DFT results

crystal; case; functional; remark; result
InGaZnO4 (amorphous, low density, 4.75 g/cm³); "O atom (bonded to 2 In, 1 Ga and 1 Zn; to 1 In, 1 Ga and 1 Zn without the defect; 3.83 Å from the defect) at interstitial H (charge +1; as a hydroxyl; nearest metals Ga at 2.5 Å, Ga at 2.7 Å, In at 2.8 Å, Ga at 3.3 Å and Ga at 3.9 Å)"; r²SCAN; "such values missed their lab check; a learned potential made the glass; includes a lasting rearrangement of the glass"; "¹⁷O quadrupole coupling constant (C_Q) -2.91 MHz; asymmetry ηQ of the quadrupole coupling tensor 0.47"
amorphous In-Ga-Zn-O (In:Ga:Zn = 1:3:2); "O atom (bonded to 1 In, 1 Ga and 1 Zn; 3.84 Å from the defect) at interstitial H (charge -1; as H on metal; nearest metals In at 1.8 Å, Zn at 2.2 Å, Zn at 2.9 Å, Zn at 2.9 Å and Ga at 3.1 Å)"; HSE06 on r2SCAN geometries; "such values missed their lab check; a learned potential made the glass; usually not the lowest form at this charge; includes a lasting rearrangement of the glass"; ¹⁷O quadrupole coupling constant (C_Q) 4.41 MHz
amorphous In-Ga-Zn-O (In:Ga:Zn = 1:2:1); "O atom (bonded to 3 Ga; 3.13 Å from the defect) at an O vacancy (charge 0; the missing O was bonded to 2 Ga and 1 Zn; nearest metals Zn at 1.6 Å, Ga at 1.6 Å, Ga at 1.6 Å, Ga at 3.1 Å and Ga at 3.3 Å)"; HSE06 on r2SCAN geometries; "such values missed their lab check; a learned potential made the glass"; ¹⁷O quadrupole coupling constant (C_Q) 4.84 MHz
amorphous In-Ga-Zn-O (In:Ga:Zn = 4:2:3); O atom (bonded to 1 In, 1 Ga and 2 Zn at 1.87 to 2.31 Å), no defects, quench #4; r2SCAN with semicore states; "such values missed their lab check; a learned potential made the glass"; ¹⁷O quadrupole coupling constant (C_Q) 2.93 MHz
amorphous In-Ga-Zn-O (In:Ga:Zn = 3:1:1); O atom (bonded to 1 In, 1 Ga and 1 Zn at 1.84 to 2.20 Å), no defects, quench #3; LAK on r2SCAN geometries; "such values missed their lab check; a learned potential made the glass"; ¹⁷O quadrupole coupling constant (C_Q) -3.01 MHz
amorphous In-Ga-Zn-O (In:Ga:Zn = 3:1:2); O atom (bonded to 3 In and 1 Zn at 1.93 to 2.25 Å), no defects, quench #3; r²SCAN; "such values missed their lab check; a learned potential made the glass"; "¹⁷O quadrupole coupling constant (C_Q) 2.90 MHz; asymmetry ηQ of the quadrupole coupling tensor 0.14"
amorphous In-Ga-Zn-O (In:Ga:Zn = 2:1:1); "O atom (bonded to 2 In and 1 Ga; 4.00 Å from the defect) at interstitial H (charge -1; as H on metal; nearest metals In at 1.9 Å, In at 1.9 Å, In at 2.9 Å, Zn at 3.3 Å and Ga at 3.4 Å)"; HSE06 on r2SCAN geometries; "such values missed their lab check; a learned potential made the glass; usually not the lowest form at this charge"; ¹⁷O quadrupole coupling constant (C_Q) 5.30 MHz
amorphous In-Ga-Zn oxide (In:Ga:Zn = 3:2:1); "O atom (bonded to 3 In; 3.14 Å from the defect) at an O vacancy (charge 0; the missing O was bonded to 2 In and 1 Ga; nearest metals In at 1.7 Å, In at 1.8 Å, Ga at 2.4 Å, In at 3.0 Å and Ga at 3.4 Å)"; LAK on r2SCAN geometries; "such values missed their lab check; a learned potential made the glass; the sign means little, as η is near 1"; ¹⁷O quadrupole coupling constant (C_Q) 4.46 MHz